Computed values

Within r2SCAN+rVV10, trigonal In₂AlSb₃ in P3m1 (remark: without LO-TO splitting) is found to have a highest phonon wavenumber at q = 0 (without LO–TO splitting) of 315 1/cm.
Within PET-OMAD-S (machine-learned potential), monoclinic ordered Sc₀.₅Ga₀.₃₇₅Al₀.₁₂₅N in Pm is found to have a frequency of the lowest Γ-point optical mode (negative values denote imaginary frequencies) of 112.9 1/cm.
An atomically thin sheet of TiPt₂S₂Se₄ (uniaxial Δa/a0 = +2%, with a the shortest lattice vector) was studied in HSE06 (remark: doubtful), where its electron affinity χ equals 4.72 eV.
Within r²SCAN, tetragonal CoAgAl₂ in P4/mmm is found to have a net spin moment of 0.15 μB per atom.